Tl2CO3 (C2/m), neutral v(Tl) (4-fold site), 36 atoms per supercell by HSE06 hybrid DFT -> computed largest energy gap near the Fermi level 3.285 eV, computed occupied-unoccupied gap 0.603 eV, total spin moment per cell 1 Bohr magnetons, maximum site-projected spin moment 0.261 Bohr magnetons
RbLiSnF6 (P312), neutral F vacancy, 27-atom cell by HSE06 hybrid DFT (remark: doubtful: two programs disagree under PBEsol) -> maximum site-projected spin moment 0.157 Bohr magnetons
MgLa2Zn4In3 (C222) by r2SCAN meta-GGA -> lattice parameter a 6.349 Å, lattice parameter b 6.358 Å, unit-cell parameter c 11.29 Å
TaW3Mo4 (Immm) by r2SCAN meta-GGA -> ΔHf -0.06 eV per atom
V4Rh4Co (I4/mmm), Au substituting for Rh, 1 in 12 by r2SCAN meta-GGA -> lattice parameter a 8.073 Å, unit-cell parameter c 3.650 Å, average nearest-neighbor distance at the 12-coordinate dopant site 2.683 Å, volumetric strain based on volume per atom 0.896 %
In4N2PAs (P-42m), S(P), 1 out of 4 by r2SCAN meta-GGA -> lattice parameter a 5.491 Å, unit-cell parameter c 5.530 Å, average nearest-neighbor distance at the 4-coordinate dopant site 2.591 Å, volumetric strain based on volume per atom 0.217 %
MgZn3SeTe3 (R3m) by r2SCAN meta-GGA -> lattice parameter a 4.300 Å, unit-cell parameter c 42.05 Å
CaLa4Au5, thin film exposing the (110) face, slab thickness ca. 10 Å, Miller indices {110} in the underlying cubic lattice, Y substitution at the outermost Ca positions by r2SCAN meta-GGA -> DOS within ~0.2 eV of EF 0.811 states/eV per atom
BaSc2ZrO6 (Pmn21), La(Ba), 1 out of 4 by r2SCAN meta-GGA -> substitution energy 0.22 eV
TaSiTe (P4/nmm), Br(Te), 1 out of 8 by rVV10 -> substitution energy -0.03 eV
ordered In0.25Al0.75P (R3m), neutral v(P) (site 3 of 4), 32 atoms per supercell by HISS (remark: doubtful) -> total spin moment per cell 0.500 Bohr magnetons, maximum site-projected spin moment 0.053 Bohr magnetons
Mg3AuAg2 (P4/mmm) by HSE06 hybrid DFT (remark: doubtful: it includes the strain energy of another functional's geometry) -> ΔHf -0.36 eV per atom
beta-H2CoO2, two-dimensional crystal, 2L by r²SCAN+rVV10 -> E_vac − EF 1.84 eV
NbCo2Ga (Fm-3m) by SCAN -> net magnetization 0.50 μB per atom; vs observed: saturation moment per atom = 0.347 μB (L2_1)
MoPd2 (Cmcm), (100) surface, film thickness 8.2 Å by vdW-DF3-opt1 -> E_vac − EF 5.28 eV
Sr2Pt3PdAl4 (P-4m2), neutral v(Pt) (4-fold site), 30 atoms per supercell by r²SCAN+D3(BJ) -> DOS within ~0.4 eV of EF 0.446 states/eV per atom
MoRu3Si2 (P4/mmm), Pt(Ru) (13-fold site), 1 out of 12 by GGA-PBEsol -> DOS within ~0.4 eV of EF 0.395 states/eV per atom
Ti2TeSe6, vanadium-on-tellurium substitution in a sheet, 1 out of 5 by HSE06 hybrid DFT (remark: doubtful) -> computed largest energy gap near the Fermi level 0.565 eV, computed occupied-unoccupied gap 0.565 eV
AuCuSeS3 (P21/m), (001) surface, 22.9 Å film by HSE06 hybrid DFT -> computed minimum direct band gap 1.661 eV
Mg2CdSn3O6 (Cm), neutral v(O) (site 3 of 3), 48 atoms per supercell by HSE06+D3(BJ) -> computed largest energy gap near the Fermi level 1.610 eV, computed occupied-unoccupied gap 1.610 eV
Sr2CaO3 (P-3m1), (10-10) surface, 6.1 Å film by r²SCAN+D4 -> electron affinity χ 1.83 eV
HMnCl3 (P-1) by HSE06 hybrid DFT (remark: not the ground state) -> maximum site-projected spin moment 4.582 Bohr magnetons
ZrMoSi (Pnma), (001) surface, film thickness 16.3 Å by HSE03 -> E_vac − EF 4.12 eV
LaRu2SiAs (I4mm), neutral v(As), 25 atoms per supercell by r²SCAN+SOC -> DOS within ~0.4 eV of EF 0.562 states/eV per atom